Computed values

## RuCl4* → RuCl3* + Cl* on Ru/Si-terminated CsCl-type RuSi(110) with 12.3 H/nm² preadsorbed, 0.97 nm² cell
r²SCAN+rVV10//rev-vdW-DF2 results
remark: the same calculation in rev-vdW-DF2 missed its lab check on clean surfaces' barriers; the surface itself rearranges; the layer rearranges into a higher form than its reference, and a lower one may exist; the saddle has no imaginary mode on a rigid slab; may be bound too weakly, as this method favours another spin
activation barrier from the adsorbed reactant: 0.17 eV

## α-cristobalite SiO2(101) with 4.9 single silanols per nm², band of the C-C stretch of CH bonded to two C and Hf (the higher in wavenumber of 2 such; 4 modes per cell) at the reacting site after the step O-H* + HfCp2Me2 → O-Hf(C5H5)2Me* + CH4, 1.6 nm² cell
r²SCAN+rVV10 results
remark: such values missed their lab check in r2SCAN+rVV10; the product may have lower forms
harmonic wavenumber (intensity-weighted mean): 1395 cm-1
harmonic wavenumber with D in place of H: 1364 cm-1

## bare Cu(111), reaction F* + SiMe3* → SiMe3F (ligand's removal by a reducing agent's fragment; following SiMe3F → SiMe3* + F*; the grafted Si is bonded to three Cu of the surface), 0.88 nm² cell
rev-vdW-DF2//r²SCAN+rVV10 results
remark: not checked against measurements
activation barrier: 0.64 eV
reverse barrier (from the adsorbed products): 1.67 eV

## dissociation of adsorbed CH3CH(CH3)OH to adsorbed CH3C(CH3)OH and H on Rh(111) with 1.9 preadsorbed acetylacetonate ligands per nm², 1.57 nm² cell, acac: acetylacetonate
RPBE//rev-vdW-DF2 results
remark: the barrier may be too high, as the path starts above the reactants' lowest state; the clean surface's cell may differ in width
energy of the transition state less that on the clean surface, both relative to the gas: 0.50 eV

## the gas-phase ligand exchange TiH3Br + AlH3 → TiH4 + AlH2Br
r²SCAN-D4//ωB97X-D3(BJ) results
remark: not checked against measurements
reaction enthalpy at 298 K: 56.2 kJ/mol

## pseudomorphic Al0.25Ga0.75N on GaN(0001), Ga atom (bonded to 3 N at 1.94 Å; 2.0 Å from the defect's centre; 3.5 Å into the Al0.25Ga0.75N from the interface at the N face (000-1) of GaN) at an N vacancy (charge +1; 4.1 Å into the Al0.25Ga0.75N from the interface at the N face (000-1) of GaN) in a stack
PBEsol ΔSCF on HSE06 geometries results
remark: atoms' shifts narrowly missed their lab check; one small model of the interface; the alloy is an ordered stand-in; includes this model's interface dipole
core-level Ga 2p binding-energy shift (relative to the mean line inside the GaN without the defect): 0.54 eV
initial-state part of the Ga 2p shift (relative to the mean line inside the GaN without the defect): 0.91 eV
final-state (screening) part of the Ga 2p shift (relative to the mean line inside the GaN without the defect): -0.37 eV

## amorphous GaZnO_x (Ga/Zn = 1/1), O atom (bonded to 2 Ga and 2 Zn; to 2 Ga and 1 Zn without the defect; 3.21 Å from the defect) at interstitial H (charge -1; as a hydroxyl; nearest metals Ga at 2.5 Å, Zn at 2.6 Å, Zn at 2.7 Å, Ga at 2.7 Å and Ga at 3.6 Å)
r2SCAN results
remark: not checked against measurements; a learned potential made the glass; metals trap two of the electrons; includes a lasting rearrangement of the glass; without the cell's charged background, about 0.2 eV higher per unit of positive charge; with the core hole its sign may differ
initial-state O 1s binding-energy shift (relative to its element's mean in the defect-free film): -0.17 eV
initial-state O 1s binding-energy shift (relative to the same atom without the defect): -0.38 eV

## bare α-Al2O3(0001), reaction WCl5 → WCl4* + Cl* (dissociative adsorption), 1.37 nm² cell
r²SCAN+rVV10 results
remark: so low a frequency is only rough
lower bound on the transition state's imaginary frequency: 93 cm-1

## RuO2 (P42/mnm), C trapped at a vacancy of Ru, C next to 3 O
r2SCAN results
remark: run without spin, though r2SCAN would give the crystal moments
Bader charge of C: 2.31 e
Bader volume of C: 2.9 Å³

## m-hafnium oxide, Si_Hf–W_Hf center, charge -2, spin 1, about C1 symmetry, nucleus: W with 6 O at 2.02 to 2.24 Å, part of the defect and with the most spin
DD-PBE0 on HSE06 geometries results
remark: transition-metal guests' couplings missed their lab check; may be spin-contaminated; much of the isotropic part may be the PAW potential's error; the PAW potential made test molecules' isotropic parts too large; the orbital term is left out, and may be large; the isotropic part lacks core polarization
isotropic ¹⁸³W hyperfine coupling a: -277 MHz

## amorphous InGaO_x (In/Ga = 3/1), O atom (bonded to 4 In; 2.47 Å from the defect) at an O vacancy holding one H (charge -1; as H on metal; the missing O was bonded to 3 In and 1 Ga; nearest metals In at 1.9 Å, In at 2.0 Å, Ga at 2.1 Å, In at 2.7 Å and Ga at 3.7 Å)
r2SCAN results
remark: such values missed their lab check; a learned potential made the glass; it may ionize in a larger cell; metals trap two of the electrons, and in HSE06 such forms are almost never as stable as charge +1
quadrupole coupling C_Q of ¹⁷O: -1.61 MHz
field-gradient asymmetry η: 0.49

## monoclinic ZrO2 (P21/c), Si on Zr's site next to a vacancy of O, charge -1, spin 1/2, on the O site with 3 Zr at a mean 2.09 Å, about C1 symmetry, nucleus: O with 3 Zr at 2.06 to 2.15 Å, 2.95 Å from the atom with the most spin
r²SCAN on HSE06 geometries results
remark: in a test radical the isotropic part was over 25% off the all-electron value
isotropic ¹⁷O hyperfine coupling a: -13.5 MHz
axial ¹⁷O hyperfine coupling b (A∥ = a + 2b): -1.22 MHz

## Ni (Fm-3m), free-standing 1.2 nm thick (111) film, 6 atomic layers
PBEsol results
remark: this method missed its lab check on elements' work functions
work function: 5.22 eV

## interstitial H near the Si3N4/Si(111) interface, 0.1 Å into the amorphous Si3N4 from interface 2, bonded to 1 N at charge +1, bonded to 1 Si at charge -1
HSE06 results
remark: one site in one model
net spin moment (charge state +1): 0.00 μB
length of the H atom's shortest bond, to N (charge state +1): 1.027 Å
intrinsic atomic orbital (IAO) charge of the H atom (charge state +1): 0.29 e

## amorphous InZnO_x (In/Zn = 1/3), O atom (bonded to 2 In and 2 Zn; 3.53 Å from the defect) at interstitial H (charge +1; as a hydroxyl; nearest metals Zn at 2.3 Å, In at 2.5 Å, In at 2.5 Å, In at 2.7 Å and In at 2.8 Å)
HSE06 on r²SCAN geometries results
remark: such values missed their lab check; a learned potential made the glass
quadrupole coupling C_Q of ¹⁷O: -2.89 MHz

## 4H-silicon carbide (No. 186), Al_Si–F_i center, 4H polytype, charge 0, on the Si site with 4 C at 1.88 to 1.89 Å, atom: F with 1 C at 1.46 Å and 1 Al at 1.72 Å, part of the defect
PBEsol ΔSCF on r²SCAN geometries results
remark: such values missed their lab check, which had only other elements
core-level F 1s binding-energy shift (relative to F on C's site at charge +1): -0.34 eV